Calculated properties

Within PBE, cubic ZnPd (P2₁3) is found to have a density ρ of 9.58 g/cm3, an E_coh of 2.88 eV/atom and a density of states at the Fermi level of 0.44 per eV per atom.
Within rev-vdW-DF2, Na2PtTe (Cmcm) is found to have a density ρ of 6.43 g/cm3, an energy relative to competing phases of 130 meV/atom and a density of states at the Fermi level of 0.13 per eV per atom.
PbZrS3 (Pnma) was studied in r2SCAN, where its density ρ equals 5.32 g/cm3, its energy relative to competing phases equals -17 meV/atom and its E_coh equals 4.83 eV/atom.
Measurements on PbS (Fm-3m) find a density of 7500 kg/m³ (cubic, 299 K) and a cohesive energy of 574.2 kJ/mol (298.15 K, atomisation enthalpy at 298 K). Within r²SCAN+rVV10, B1 lead monosulfide is found to have a density ρ of 7.58 g/cm3, an energy relative to competing phases of -355 meV/atom and an E_coh of 3.76 eV/atom.
Within r2SCAN, cubic Bi₂Pd₃S₂ (I2₁3) is found to have a density ρ of 9.02 g/cm3, an energy relative to competing phases of -2 meV/atom, an E_coh of 3.64 eV/atom and a density of states at the Fermi level of 0.22 per eV per atom.
Cs2KCeCl6 (Fm-3m) was studied in r2SCAN, where its density ρ equals 2.93 g/cm3, its energy relative to competing phases equals 20 meV/atom and its E_coh equals 3.86 eV/atom.
Within r2SCAN, orthorhombic TiBeK₂O₄ (C222₁) is found to have a density ρ of 2.90 g/cm3 and an E_coh of 5.38 eV/atom.
Within r2SCAN, Si3O4Br2Cl2 (I41) is found to have a density ρ of 1.96 g/cm3 and an E_coh of 4.95 eV/atom.
Within r2SCAN, B2 iron rhodium (Pm-3m) is found to have a density ρ of 9.84 g/cm3, an energy relative to competing phases of -33 meV/atom, an E_coh of 5.29 eV/atom and a density of states at the Fermi level of 0.86 per eV per atom.
tetragonal RuMnSb (P4/nmm) was studied in r2SCAN, where its density ρ equals 8.35 g/cm3, its E_coh equals 4.27 eV/atom and its density of states at the Fermi level equals 0.283 per eV per atom.
Within r²SCAN+rVV10, rhombohedral AgTl₂I₃ (R-3) is found to have a density ρ of 7.23 g/cm3, an energy relative to competing phases of -8 meV/atom and an E_coh of 2.63 eV/atom.
monoclinic NaBrF₂ (C2/m) was studied in r2SCAN, where its density ρ equals 3.40 g/cm3, its energy relative to competing phases equals 27 meV/atom and its E_coh equals 2.84 eV/atom.
Within r2SCAN, tetragonal IrSc₂ (I4/mcm) is found to have a density ρ of 7.77 g/cm3, an energy relative to competing phases of 26 meV/atom, an E_coh of 5.89 eV/atom and a density of states at the Fermi level of 0.98 per eV per atom.
Within r2SCAN, monoclinic AuLu₂O₂Br₃ (P2₁/m) is found to have a density ρ of 7.82 g/cm3 and an E_coh of 5.01 eV/atom.
Within r2SCAN, hexagonal Ga₆Co₅Ba (P6/mmm) is found to have a density ρ of 7.14 g/cm3, an energy relative to competing phases of 214 meV/atom, an E_coh of 3.62 eV/atom and a density of states at the Fermi level of 0.47 per eV per atom.
In experiments on Ta3B2 (P4/mbm), the density is 14.923 g/cm³ (X-ray density). tetragonal Ta₃B₂ (P4/mbm) was studied in PBE, where its density ρ equals 14.75 g/cm3, its energy relative to competing phases equals -22 meV/atom, its E_coh equals 8.06 eV/atom and its density of states at the Fermi level equals 0.26 per eV per atom.
triclinic NHCl (P-1) was studied in r²SCAN+rVV10, where its density ρ equals 1.70 g/cm3, its energy relative to competing phases equals 391 meV/atom and its E_coh equals 2.86 eV/atom.
When NaCl (Fm-3m) is measured, the cohesive energy is 640.15 kJ/mol (298 K). When NaCl (rock salt, Fm-3m) is measured, the density is 2.17 g/cm³. triclinic common salt (P-1) was studied in r2SCAN, where its density ρ equals 1.39 g/cm3 and its E_coh equals 3.19 eV/atom.
Within r2SCAN, Mg3GaN3 (P2/m) is found to have a density ρ of 3.61 g/cm3, an energy relative to competing phases of 15 meV/atom and an E_coh of 4.02 eV/atom.
Co9In2Ga8 (P4/mmm) was studied in r2SCAN, where its density ρ equals 9.10 g/cm3, its E_coh equals 3.82 eV/atom and its density of states at the Fermi level equals 0.371 per eV per atom.
Within rev-vdW-DF2, orthorhombic GeNCl (Pmn2₁) is found to have a density ρ of 3.54 g/cm3.
cubic RuY (Pm-3m) was studied in r2SCAN, where its density ρ equals 8.09 g/cm3, its energy relative to competing phases equals 32 meV/atom, its E_coh equals 5.50 eV/atom and its density of states at the Fermi level equals 0.60 per eV per atom.
Within r²SCAN+rVV10, orthorhombic FeSI (I2₁2₁2₁) is found to have a density ρ of 4.03 g/cm3, an energy relative to competing phases of 130 meV/atom and an E_coh of 3.48 eV/atom.
Within r²SCAN+rVV10, NaSc2VSe4 (P2/m) is found to have a density ρ of 4.84 g/cm3, an energy relative to competing phases of 92 meV/atom, an E_coh of 4.75 eV/atom and a density of states at the Fermi level of 0.26 per eV per atom.